Boltzmann equation in r²SCAN, with Cd's mass set to 24.3 gives orthorhombic Cd3MnTe4 (Pmm2, orthorhombic) (temperature: 300, mass of: Cd, mass: 24.3) (remark: without scattering by spins) a r2SCAN Boltzmann-transport lattice thermal conductivity κ_lat at 300 K, averaged over x, y and z, with the mass of one element artificially changed of 8.64 W m-1 K-1, a largest principal value of the r2SCAN BTE lattice thermal conductivity tensor at 300 K with the mass of one element artificially altered of 8.81 W m-1 K-1, a lowest directional κL at 300 K (r2SCAN, phonon BTE, mass of one element altered) of 8.34 W m-1 K-1, a lattice thermal conductivity anisotropy κ_max/κ_min at 300 K with one element's mass changed (BTE, r2SCAN) of 1.06, a r2SCAN BTE isotope-pure κph at T = 300 K, averaged over directions, with one element assigned a different mass of 8.81 W m-1 K-1 and a r2SCAN phonon thermal conductivity in the a direction at 300 K from Boltzmann transport theory with one element's mass artificially altered of 8.81 W m-1 K-1.
Boltzmann equation in r²SCAN, with Nb's mass set to 180.9 predicts that BaNb8O14 (Pbam) (temperature: 300, mass of: Nb, mass: 180.9) has a r2SCAN Boltzmann-transport lattice thermal conductivity κ_lat at 300 K, averaged over x, y and z, with the mass of one element artificially changed of 6.57 W m-1 K-1, a largest principal value of the r2SCAN BTE lattice thermal conductivity tensor at 300 K with the mass of one element artificially altered of 8.06 W m-1 K-1, a lowest directional κL at 300 K (r2SCAN, phonon BTE, mass of one element altered) of 4.99 W m-1 K-1, a lattice thermal conductivity anisotropy κ_max/κ_min at 300 K with one element's mass changed (BTE, r2SCAN) of 1.62, a r2SCAN BTE isotope-pure κph at T = 300 K, averaged over directions, with one element assigned a different mass of 6.64 W m-1 K-1 and a mean relative phonon linewidth at 300 K (BTE, r2SCAN, one element's mass changed) of 1.24 %.
Boltzmann equation in r²SCAN, with Zn's mass set to 112.4 gives BeZnSi2As4 (I-4) (temperature: 300, mass of: Zn, mass: 112.4) a r2SCAN Boltzmann-transport lattice thermal conductivity κ_lat at 300 K, averaged over x, y and z, with the mass of one element artificially changed of 26.16 W m-1 K-1, a largest principal value of the r2SCAN BTE lattice thermal conductivity tensor at 300 K with the mass of one element artificially altered of 27.67 W m-1 K-1, a lowest directional κL at 300 K (r2SCAN, phonon BTE, mass of one element altered) of 23.16 W m-1 K-1, a lattice thermal conductivity anisotropy κ_max/κ_min at 300 K with one element's mass changed (BTE, r2SCAN) of 1.19, a r2SCAN BTE isotope-pure κph at T = 300 K, averaged over directions, with one element assigned a different mass of 27.92 W m-1 K-1 and a mean relative phonon linewidth at 300 K (BTE, r2SCAN, one element's mass changed) of 0.43 %.
Boltzmann equation in r²SCAN, with La's mass set to 88.9 predicts that orthorhombic LaScO3 (Pnma) (temperature: 300, mass of: La, mass: 88.9) has a r2SCAN Boltzmann-transport lattice thermal conductivity κ_lat at 300 K, averaged over x, y and z, with the mass of one element artificially changed of 5.30 W m-1 K-1, a largest principal value of the r2SCAN BTE lattice thermal conductivity tensor at 300 K with the mass of one element artificially altered of 5.66 W m-1 K-1, a lowest directional κL at 300 K (r2SCAN, phonon BTE, mass of one element altered) of 4.74 W m-1 K-1, a lattice thermal conductivity anisotropy κ_max/κ_min at 300 K with one element's mass changed (BTE, r2SCAN) of 1.19, a r2SCAN BTE isotope-pure κph at T = 300 K, averaged over directions, with one element assigned a different mass of 5.31 W m-1 K-1 and a mean relative phonon linewidth at 300 K (BTE, r2SCAN, one element's mass changed) of 2.35 %.
Boltzmann equation in r²SCAN, with Ca's mass set to 137.3 gives CaTi(BO3)2 (R-3) (temperature: 300, mass of: Ca, mass: 137.3) a r2SCAN Boltzmann-transport lattice thermal conductivity κ_lat at 300 K, averaged over x, y and z, with the mass of one element artificially changed of 7.03 W m-1 K-1, a largest principal value of the r2SCAN BTE lattice thermal conductivity tensor at 300 K with the mass of one element artificially altered of 7.93 W m-1 K-1, a lowest directional κL at 300 K (r2SCAN, phonon BTE, mass of one element altered) of 5.24 W m-1 K-1, a lattice thermal conductivity anisotropy κ_max/κ_min at 300 K with one element's mass changed (BTE, r2SCAN) of 1.51, a r2SCAN BTE isotope-pure κph at T = 300 K, averaged over directions, with one element assigned a different mass of 7.17 W m-1 K-1 and a mean relative phonon linewidth at 300 K (BTE, r2SCAN, one element's mass changed) of 1.67 %.
Boltzmann equation in r²SCAN, with In's mass set to 25 predicts that orthorhombic ZnInAsSe (Pmn21, orthorhombic) (temperature: 300, mass of: In, mass: 25.0) has a r2SCAN Boltzmann-transport lattice thermal conductivity κ_lat at 300 K, averaged over x, y and z, with the mass of one element artificially changed of 11.27 W m-1 K-1, a largest principal value of the r2SCAN BTE lattice thermal conductivity tensor at 300 K with the mass of one element artificially altered of 12.16 W m-1 K-1, a lowest directional κL at 300 K (r2SCAN, phonon BTE, mass of one element altered) of 10.63 W m-1 K-1, a lattice thermal conductivity anisotropy κ_max/κ_min at 300 K with one element's mass changed (BTE, r2SCAN) of 1.14, a r2SCAN BTE isotope-pure κph at T = 300 K, averaged over directions, with one element assigned a different mass of 11.54 W m-1 K-1 and a mean relative phonon linewidth at 300 K (BTE, r2SCAN, one element's mass changed) of 1.04 %.
Boltzmann equation in r²SCAN, with Co's mass set to 27 predicts that 2H-AgCoO2 (temperature: 300, mass of: Co, mass: 27.0) has a r2SCAN Boltzmann-transport lattice thermal conductivity κ_lat at 300 K, averaged over x, y and z, with the mass of one element artificially changed of 83.53 W m-1 K-1, a largest principal value of the r2SCAN BTE lattice thermal conductivity tensor at 300 K with the mass of one element artificially altered of 105.34 W m-1 K-1, a lowest directional κL at 300 K (r2SCAN, phonon BTE, mass of one element altered) of 39.90 W m-1 K-1, a lattice thermal conductivity anisotropy κ_max/κ_min at 300 K with one element's mass changed (BTE, r2SCAN) of 2.64, a r2SCAN BTE isotope-pure κph at T = 300 K, averaged over directions, with one element assigned a different mass of 84.86 W m-1 K-1 and a mean relative phonon linewidth at 300 K (BTE, r2SCAN, one element's mass changed) of 0.54 %.
Boltzmann equation in r²SCAN, with Te's mass set to 32.1 gives tetragonal Ga2SiTe (I-42d, tetragonal) (temperature: 300, mass of: Te, mass: 32.1) a r2SCAN Boltzmann-transport lattice thermal conductivity κ_lat at 300 K, averaged over x, y and z, with the mass of one element artificially changed of 16.77 W m-1 K-1, a largest principal value of the r2SCAN BTE lattice thermal conductivity tensor at 300 K with the mass of one element artificially altered of 16.84 W m-1 K-1, a lowest directional κL at 300 K (r2SCAN, phonon BTE, mass of one element altered) of 16.64 W m-1 K-1, a lattice thermal conductivity anisotropy κ_max/κ_min at 300 K with one element's mass changed (BTE, r2SCAN) of 1.01, a r2SCAN BTE isotope-pure κph at T = 300 K, averaged over directions, with one element assigned a different mass of 17.15 W m-1 K-1 and a mean relative phonon linewidth at 300 K (BTE, r2SCAN, one element's mass changed) of 1.08 %.
Boltzmann equation in r²SCAN, with Te's mass set to 79 gives tetragonal Cu2BeSiTe4 (I-42m, tetragonal) (temperature: 300, mass of: Te, mass: 79.0) a r2SCAN Boltzmann-transport lattice thermal conductivity κ_lat at 300 K, averaged over x, y and z, with the mass of one element artificially changed of 11.44 W m-1 K-1, a largest principal value of the r2SCAN BTE lattice thermal conductivity tensor at 300 K with the mass of one element artificially altered of 12.63 W m-1 K-1, a lowest directional κL at 300 K (r2SCAN, phonon BTE, mass of one element altered) of 9.05 W m-1 K-1, a lattice thermal conductivity anisotropy κ_max/κ_min at 300 K with one element's mass changed (BTE, r2SCAN) of 1.40, a r2SCAN BTE isotope-pure κph at T = 300 K, averaged over directions, with one element assigned a different mass of 11.68 W m-1 K-1 and a mean relative phonon linewidth at 300 K (BTE, r2SCAN, one element's mass changed) of 0.99 %.
Boltzmann equation in r²SCAN, with Cd's mass set to 65.4 predicts that orthorhombic Cd3Ti2O7 (Cmc21, orthorhombic) (temperature: 300, mass of: Cd, mass: 65.4) has a r2SCAN Boltzmann-transport lattice thermal conductivity κ_lat at 300 K, averaged over x, y and z, with the mass of one element artificially changed of 2.79 W m-1 K-1, a largest principal value of the r2SCAN BTE lattice thermal conductivity tensor at 300 K with the mass of one element artificially altered of 2.81 W m-1 K-1, a lowest directional κL at 300 K (r2SCAN, phonon BTE, mass of one element altered) of 2.76 W m-1 K-1, a lattice thermal conductivity anisotropy κ_max/κ_min at 300 K with one element's mass changed (BTE, r2SCAN) of 1.02, a r2SCAN BTE isotope-pure κph at T = 300 K, averaged over directions, with one element assigned a different mass of 2.80 W m-1 K-1 and a mean relative phonon linewidth at 300 K (BTE, r2SCAN, one element's mass changed) of 4.43 %.
Boltzmann equation in r²SCAN, with Hg's mass set to 69.7 predicts that HgGa4Sb4Te (R3m) (temperature: 300, grain: 20, mass of: Hg, mass: 69.7) has a r2SCAN Boltzmann-transport lattice thermal conductivity κ_lat at 300 K, averaged over x, y and z, with the mass of one element artificially changed of 4.53 W m-1 K-1, a largest principal value of the r2SCAN BTE lattice thermal conductivity tensor at 300 K with the mass of one element artificially altered of 5.62 W m-1 K-1, a lowest directional κL at 300 K (r2SCAN, phonon BTE, mass of one element altered) of 2.36 W m-1 K-1, a lattice thermal conductivity anisotropy κ_max/κ_min at 300 K with one element's mass changed (BTE, r2SCAN) of 2.37, a r2SCAN BTE isotope-pure κph at T = 300 K, averaged over directions, with one element assigned a different mass of 4.59 W m-1 K-1 and a mean relative phonon linewidth at 300 K (BTE, r2SCAN, one element's mass changed) of 1.78 %.
Boltzmann equation in r²SCAN+rVV10, with Cd's mass set to 200.6 predicts that Cd3ZnTe4 (I-42m) (temperature: 300, mass of: Cd, mass: 200.6) has a r2SCAN Boltzmann-transport lattice thermal conductivity κ_lat at 300 K, averaged over x, y and z, with the mass of one element artificially changed of 3.35 W m-1 K-1, a largest principal value of the r2SCAN BTE lattice thermal conductivity tensor at 300 K with the mass of one element artificially altered of 3.47 W m-1 K-1, a lowest directional κL at 300 K (r2SCAN, phonon BTE, mass of one element altered) of 3.11 W m-1 K-1, a lattice thermal conductivity anisotropy κ_max/κ_min at 300 K with one element's mass changed (BTE, r2SCAN) of 1.12, a r2SCAN BTE isotope-pure κph at T = 300 K, averaged over directions, with one element assigned a different mass of 3.38 W m-1 K-1 and a mean relative phonon linewidth at 300 K (BTE, r2SCAN, one element's mass changed) of 2.54 %.